KAu5 [P6/mmm] was studied in DFT (r2SCAN), where its shear modulus equals 29.7 GPa, its Young's modulus equals 80.5 GPa, its Poisson ratio equals 0.35, its density equals 13.3 g/cm³, its hydrostatic bulk modulus equals 85.9 GPa and its universal anisotropy index equals 0.36.
Within DFT (r2SCAN), MnNi5S [P4/mmm] is found to have a shear modulus of 78.9 GPa, a Young's modulus of 206 GPa, a Poisson ratio of 0.31, a density of 7.85 g/cm³, a hydrostatic bulk modulus of 177 GPa and a universal anisotropy index of 0.43.
LaBi3Mn8O20 [Pm] was studied in r2SCAN+U, where its shear modulus equals 72.9 GPa, its Young's modulus equals 188 GPa, its Poisson ratio equals 0.29, its density equals 6.73 g/cm³, its hydrostatic bulk modulus equals 141 GPa and its universal anisotropy index equals 0.36.
Within DFT (r2SCAN), Sr3IrGa [Pmmn] is found to have a shear modulus of 11.3 GPa, a Young's modulus of 29.6 GPa, a Poisson ratio of 0.30, a density of 5.51 g/cm³, a hydrostatic bulk modulus of 21.2 GPa and a universal anisotropy index of 9.5.